Calculated properties

compound & symmetry & case & theory & result \\
\hline
bcc antimony & - & - & PBE+D3(BJ) & near-Fermi-level density of states (DOS, window half-width ≈ 0.2 eV) 0.595 states/eV per atom; mean magnitude of the group velocity on the Fermi surface 14.78 10⁵ m/s; ΔE relative to R-3m 170.2 meV/atom \\
CuAu$_2$Co & No. 12 & +1% equibiaxial strain in (100) & RPBE & near-Fermi-level density of states (DOS, window half-width ≈ 0.2 eV) 0.964 states/eV per atom; mean magnitude of the group velocity on the Fermi surface 2.696 10⁵ m/s; spin polarization near E$_F$ -71.51 %; largest single-site spin moment (m$_{max}$) 1.871 Bohr magnetons; E(ε) − E(0) 2.146 meV/atom; average in-plane stress (σ$_{xx}$ + σ$_{yy}$)/2 (tensile > 0) 2.045 GPa \\
ordered Ta$_{0.75}$Nb$_{0.25}$C & No. 65 & -3% [010] uniaxial strain & DFT (PBE) & near-Fermi-level density of states (DOS, window half-width ≈ 0.2 eV) 0.330 states/eV per atom; E(ε) − E(0) 24.68 meV/atom; σ (uniaxial, tension positive) -24.75 GPa \\
Sn$_2$CuAu & No. 58 & -1% [010] uniaxial strain & RPBE & near-Fermi-level density of states (DOS, window half-width ≈ 0.2 eV) 0.314 states/eV per atom \\